First-principles data

Co3 Ni1 Si4 (space group R3, No. 146) by GGA-PBEsol → volume 11 Å³/atom
Fe2Co2Al2O9 (space group Pbam) by PBE+U → net magnetic moment μ 0.0 μB/atom
GaAl2BAs4 (space group Cm) by GGA-PBEsol → E_f -0.1 eV/atom
Nb1 Ru2 Ti1 (space group P4/mmm, No. 123) by GGA-PBEsol → volume 15 Å³/atom
ordered In0.25Ga0.75Se (space group P3m1, No. 156) by SevenNet-l3i5+D3(BJ) (machine-learned potential) → lowest zone-center optical phonon frequency (negative if imaginary) 17.75 cm-1
As4 Cs4 Ni1 Pd1 (space group C2/m, No. 12) by HSE06 hybrid DFT → computed band gap 1.3 eV
tantala (space group Cmmm, No. 65), (001)-plane biaxial strain: +1.6%, cell clamped out of plane by SCAN (remark: doubtful) → me* 0.42 m0
CaGa4O7 (space group C2/c), -1% biaxial strain in the (001) plane by GGA-PBE (remark: doubtful) → hole conductivity effective mass (directional harmonic mean) 1.791 m0
N3 Sc2 Y1 (space group P-3m1, No. 164) by LDA (VWN) → computed band gap 0.0 eV
Al1 B1 N1 P1 (space group P-6m2, No. 187), biaxial ε∥ = -0.8%, (0001) plane by PBE+D3(BJ) (remark: doubtful) → ⟨ε∞⟩ 11.35
Fe4 Ni1 (space group Fmmm, No. 69) by DFT-LDA → volume 10 Å³/atom
Ge3 Si8 Sn1 (space group P3m1, No. 156), biaxial ε∥ = -1.2%, (0001) plane by GGA-PBEsol → perpendicular strain ε⊥ along the (0001) normal 0.512 %